CaWON2 (space group P21) | r2SCAN with spin-orbit coupling | overall uniaxial spin fraction at the conduction band minimum in r²SCAN 75 % | r2SCAN VBM valley splitting 8 meV
Bi2Sb2C3H6Te5Cl2 (space group P1) | r2SCAN with spin-orbit coupling | overall uniaxial spin fraction at the conduction band minimum in r²SCAN 51 % | r2SCAN VBM valley splitting 0.000 meV